Calculated properties

Compound  Symmetry  Case  Method  Remark  Result
cadmium cyanamide  R-3m  +1.2% shear strain between [11-20] and [1-100]  DSH  -  theoretical bandgap 4.50 eV
CN2Nb2Ti2  Imm2  on the lattice of Nb2Mo2CN2  PBEsol  -  D(E) averaged from about 0.2 eV below to about 0.2 eV above EF 0.480 states/eV per atom
Br5Cs2IZr  I4mm  +1.6% biaxial strain in the (100) plane  rev-vdW-DF2  -  atomic volume 38.3 Å³ per atom
K2Mg2PSb  P4mm  -  HSE06  -  theoretical bandgap 1.82 eV
CsRbZnTe  F-43m  -  r2SCAN  -  electron band mass 0.38 m_e
ordered PbS0.75Te0.25  C2/m  -  r2SCAN  -  ΔEf -0.62 eV atom⁻¹
CaCdZnS3  Cm  -  PBEsol  -  low-frequency dielectric constant 8.5
stannite copper cadmium tin selenide  I-42m  +1.5% uniaxial strain along [001]  PET-MAD-S 1.6 (machine-learned potential)  -  lowest q = 0 optical phonon frequency ν_opt (minus sign if imaginary) 51.64 cm⁻¹
Pb2Se2SnTe  P-3m1  +1.5% biaxial strain in the (10-10) plane  HISS  -  theoretical lowest direct band-gap energy E_dir 0.673 eV; energy relative to the unstrained structure 3.593 meV per atom; average in-plane stress (tensile positive) 1.261 GPa
IrNiPb4  P4/mmm  -  PET-OMat-S (machine-learned potential)  -  bulk modulus K 65 GPa
BaHfTe3  R-3c  -  HSE06  -  theoretical bandgap 0.54 eV
Bi2K2O2SSe  P4mm  -  rVV10  -  atomic volume 22.1 Å³ per atom
Ni2PdPtSi2  P3m1  -  N12  doubtful: it relaxed to a cell whose proportions differ from the given one's by over 8%  atomic volume 12.7 Å³ per atom
As3Cu4Mg4P  I4mm  -  PBEsol  -  D(E) averaged from about 0.4 eV below to about 0.4 eV above EF 0.079 states/eV per atom
Mg2NbO3  C2/m  on the lattice of Mg2VO3  PBEsol  -  theoretical bandgap 0.00 eV
Br6Cs2InSc  R-3  -  optPBE-vdW  -  atomic volume 38.8 Å³ per atom